Compound; Space group; Case; Method; Remark; Lattice thermal conductivity along the c axis at 300 K [W/(m K)]
Al2 C1 O1; I-42d; ε_[100] = +2%, uniaxial; PBEsol; doubtful: two programs disagree under PBEsol; 43.59